[r²SCAN+rVV10//rev-vdW-DF2] CH3CH2I* → C2H5* + I* on Ir(111) at a MeCp precoverage of 1.9 nm⁻², 1.61 nm² surface supercell (remark: the same calculation in rev-vdW-DF2 missed its lab check on clean surfaces' barriers; further bonds break past the saddle): intrinsic activation energy of the surface step, from the adsorbed reactant = 0.40 eV, Ea,rev (from separately adsorbed products) = 1.80 eV
[r²SCAN+rVV10] a free-standing (001) film of 4 cation layers cut from θ (C2/m) Al2O3, indexed on a 11.8 × 2.9 × 5.6 Å cell, bare (remark: the same calculation in HSE06 missed its lab check; it may have no barrier to the lower form; only metastable; the k-mesh can miss a band edge): ionization energy (IE) from the bulk VBM to the higher of the two faces' vacuum levels = 9.89 eV, bulk-referenced IP of the surface with the lower vacuum energy = 7.52 eV
[RPBE//r²SCAN+rVV10] β-ZrF4 (100) surface, reaction Zr(N2H4)* + 4 F* → Zr vacancy + ZrF4(N2H4)(g) at a top Zr atom (originally bonded to 6 F), surface unit cell of 1.54 nm² (remark: not checked against measurements; a state may be metastable): energy required for desorption of the etch product = 0.76 eV
[rev-vdW-DF2] reaction Al(N(CH3)2)Cl2* → AlCl2* + N(CH3)2* on Al/Cu-terminated η2-CuAl(001) (axes b < c < a): Al–N distance in the transition state, breaking bond = 4.53 Å, ν_imag of the transition state (magnitude, slab frozen) = 60 1/cm, Q_ads^TS (Bader, net) = -0.74 e, zero-point energy contribution to the forward activation barrier = -0.09 eV
[transition-state theory with Eckart tunneling on r²SCAN-D4//ωB97X-D3(BJ)] gas-phase protolysis TaH3Cp2 + CH3SH → TaH2(CH3S)Cp2 + H2 (remark: the same calculation in ωB97M-V missed its lab check on rates): common logarithm of the high-pressure limiting rate coefficient in cm³ molecule⁻¹ s⁻¹ at 100 °C = -29.9, common logarithm of the high-pressure limiting rate coefficient in cm³ molecule⁻¹ s⁻¹ at 200 °C = -26.6, common logarithm of the high-pressure limiting rate coefficient in cm³ molecule⁻¹ s⁻¹ at 300 °C = -24.5, common logarithm of the high-pressure limiting rate coefficient in cm³ molecule⁻¹ s⁻¹ at 400 °C = -22.9
[PW6B95-D3(BJ)//ωB97X-D3(BJ)] abstraction W(CH3)6(g) + NH2(g) → W(CH2)(CH3)5(g) + NH3(g) (remark: the same calculation in ωB97M-V missed its lab check on transition metals' reaction enthalpies; a species has a lower, rearranged form): ΔrH(298 K) = -43.8 kJ/mol
[harmonic transition-state theory on optB88-vdW//rev-vdW-DF2] reaction Cu(hfac)(vtms)* → Cu(CF3C(O)CC(CF3)O)(vtms)* + H* on Al-terminated θ-CuAl2(001) precovered with 1.6 CH3CH(CH2)CH3 per nm², 1.83 nm² cell, hfac: hexafluoroacetylacetonate, vtms: vinyltrimethylsilane, SiC5H12 (remark: the same calculation in rev-vdW-DF2 missed its lab check on clean surfaces' barriers; the layer has a lower arrangement that the search missed; may be too fast, as any rise to the separated fragments isn't counted): log10 kf(200 °C) in s⁻¹ = -10.8, log10 kf(300 °C) in s⁻¹ = -6.6, log10 kf(400 °C) in s⁻¹ = -3.6, decadic logarithm of the reactive sticking coefficient at 300 °C in the absence of blocking by the layer = 0.0
[r2SCAN meta-GGA] GaAs (F-43m), N substituting for As at the Ga core of the full 60° dislocation, Burgers vector 1/2⟨110⟩, line along ⟨110⟩, glide plane (111), core structure: glide set, with a 5/7 ring and a single period, one defect per 16.0 Å of line (remark: this method missed its lab check in Si): dislocation binding energy for a Fermi level 0.16 eV above the valence band maximum, positive if attractive = 0.99 eV, dislocation binding energy for a Fermi level 0.72 eV above the valence band maximum, positive if attractive = 1.00 eV